Simulation summary

With r2SCAN+rVV10, we obtain for Ba₈PtRh₂ (#12) an average partial charge on barium by Bader partitioning of 0.68 e, an average partial charge on rhodium by Bader partitioning of -1.80 e and an average partial charge on platinum by Bader partitioning of -1.85 e.

With r2SCAN, we obtain for ScHfGa2 (P4/mmm) an average interband contribution to Im(ε) in the 800–2500 nm range of 21.

Calculations on Bi₃S₄ (#166) with r2SCAN+rVV10 yield a PDOS(E_F) of bismuth 6s orbitals per eV per atom of Bi of 0.010, a PDOS(E_F) of bismuth 6p orbitals per eV per atom of Bi of 0.49 and a PDOS(E_F) of sulfur 3p orbitals per eV per atom of S of 0.11.

With r2SCAN+rVV10, we obtain for C12H9ClN2O4 (P-1) a B_0 of 15 GPa.